First-principles data

crystal, symmetry, theory, result
CoTa2Se5, No. 63, r2SCAN+rVV10, closest Co–Se contact distance 2.34 Å; closest Ta–Se contact distance 2.55 Å
Sr2FeAsO6, No. 225, r2SCAN+U, n-type DOS effective mass 5.0 m0; N_C (300 K) 2.8e+20 cm^-3; energy offset of the next same-spin conduction band 0.13 eV; effective hole mass 1.6 m0; density of states effective mass of holes 2.9 m0; N_v at room temperature 1.3e+20 cm^-3
Pt4BiP, No. 12, r2SCAN, n(Pt 5d) per atom summed over filled states 9.0; centroid of the occupied Pt 5d PDOS (E_F = 0) -3.58 eV; n(Bi 6s) per atom summed over filled states 1.9; centroid of the occupied Bi 6s PDOS (E_F = 0) -10.82 eV; n(Bi 6p) per atom summed over filled states 2.8; centroid of the occupied Bi 6p PDOS (E_F = 0) -4.24 eV
V6O7F5, No. 1, HSE06, maximum absolute site-projected moment within V spheres 1.56 μB
Ni5Pd6Cu, No. 71, r2SCAN, magnetic moment per atom 0.52 μB/atom
Ca6Bi3P, C2/m, r2SCAN+rVV10 shifted to the HSE06 gap, 589 nm refractive index along an indicatrix axis inclined at 19° to a 3.59; refractive index along the b axis at 589 nm 3.74; refractive index at 589 nm at 14° to the c axis 4.06
C4H4Li2O6, No. 14, r2SCAN+rVV10 shifted to the HSE06 gap, long-wavelength refractive index 1.59; high-frequency dielectric constant 2.52; optical constant n at 589 nm 1.60; long-wavelength birefringence 0.199; refractive-index anisotropy at 589 nm 0.210; V-number 61
V4Mo5Cr, No. 123, r2SCAN, "CIE L* 82; CIELAB red-green coordinate a* 0.00; yellowness (b*) 2; CIE 1976 a,b chroma 2"
C18H10BF2N3, No. 2, r2SCAN+rVV10, average net Bader charge per C atom 0.16 e; average net Bader charge per H atom 0.09 e; average net Bader charge per B atom 2.43 e; average net Bader charge per N atom -1.45 e; average net Bader charge per F atom -0.86 e
La3Ga4Al2, No. 12, r2SCAN, density of electronic states at ε_F 0.47 per eV per atom
FrIn3, No. 119, r2SCAN, average net Bader charge per Fr atom 0.69 e; average net Bader charge per In atom -0.23 e
Co2TaSe3, P21/m, r2SCAN+rVV10, volume 19.7 Å3/atom
Ca3Rh4P4, No. 217, r2SCAN, average Bader volume of Ca 13.7 Å3; average Bader volume of Rh 19.1 Å3; average Bader volume of P 19.8 Å3
HfZrNi4Al2, No. 187, r2SCAN, ε_2^inter(3 eV) 15; ε_2^inter(5 eV) 9.2
Cs3PaPu2Te6, No. 12, r2SCAN+rVV10, electronic density of states N(E_F) with SO coupling 0.75 per eV per atom
HgCrPoO6, No. 15, r2SCAN, calculated band gap E_g 0.87 eV
CeZnAsN, No. 166, r2SCAN shifted to the HSE06 gap, ordinary refractive index at 589 nm 4.03; RI at 589 nm (along c) 4.67
Hf2BiSb, No. 99, r2SCAN, volume 25.2 Å3/atom
U2PH2S, P-3m1, r2SCAN, ε_2^inter(3 eV) 9.2; ε_2^inter(5 eV) 7.3
TiTe, No. 187, r2SCAN, opaque-surface solar absorptance α_sol 52 %; light transmittance τ_v of a 10 nm layer 28 %; spectral extent of optical hyperbolicity 0.00 eV; mean imaginary part of the interband dielectric function from 800 to 2500 nm 27
BaPb3, R-3m, r2SCAN, small-sphere absorption in water over the 400–700 nm range 16 μm²/μm³; small-sphere absorption in water over the 700–1350 nm range 3.8 μm²/μm³
NbIrGe, Pnma, r2SCAN, mean imaginary part of the interband dielectric function from 800 to 2500 nm 36
SrGa2H2, P-3m1, r2SCAN, strontium 4d density of states at the Fermi energy per eV per strontium atom 0.070; gallium 4s density of states at the Fermi energy per eV per gallium atom 0.001; gallium 4p density of states at the Fermi energy per eV per gallium atom 0.044; hydrogen 1s density of states at the Fermi energy per eV per hydrogen atom 0.002
C12H13N3S, P-1, r2SCAN+rVV10 shifted to the HSE06 gap, "E_onset (direct absorption, α = 1/μm) 3.70 eV; calculated onset–gap separation (E_onset − E_gap) 0.05 eV; E_onset (direct absorption, α = 10/μm) 3.77 eV; linear absorption coefficient (direct transitions, 589 nm) 0.00 per μm; ideal solar cell efficiency for a 0.5 μm thick absorber with direct absorption only 0.6 %"
Sr2Rh2Ga, No. 15, r2SCAN, Sr-site V_zz 8.16 ×10²¹ V/m²; EFG asymmetry (Sr) 0.89; Sr quadrupolar coupling magnitude 60.1 MHz; highest NQR transition frequency for Sr 9.34 MHz; Rh-site V_zz -9.81 ×10²¹ V/m²; EFG asymmetry (Rh) 0.09
Cu3Ag, No. 12, r2SCAN, n(Cu 3d) per atom summed over filled states 9.8; centroid of the occupied Cu 3d PDOS (E_F = 0) -2.80 eV; n(Ag 4d) per atom summed over filled states 9.8; centroid of the occupied Ag 4d PDOS (E_F = 0) -5.34 eV
CmHBr2, No. 194, r2SCAN+rVV10, hole eff. mass (ab plane) 1.5 m0; hole effective mass along the c axis 1.2 m0
Ca2Fe2O7, No. 74, HSE06, maximum absolute site-projected moment within Fe spheres 2.80 μB
MgFeVO4, No. 76, r2SCAN+U, energy above the convex hull 15 meV per atom; mass density 4.31 g/cc
Y6IrZn5, No. 65, r2SCAN, "CIE L* 74; CIELAB red-green coordinate a* 0.00; yellowness (b*) 1; CIE 1976 a,b chroma 1"
Cs3LaNb2O8, No. 164, r2SCAN shifted to the HSE06 gap, "E_onset (direct absorption, α = 1/μm) 6.00 eV; calculated onset–gap separation (E_onset − E_gap) 0.09 eV; E_onset (direct absorption, α = 10/μm) 6.40 eV; linear absorption coefficient (direct transitions, 589 nm) 0.00 per μm; ideal solar cell efficiency for a 0.5 μm thick absorber with direct absorption only 0.0 %"
Bi2CdZrO6, R3, r2SCAN, closest Zr–O contact distance 2.04 Å; closest Cd–O contact distance 2.22 Å; closest Bi–O contact distance 2.23 Å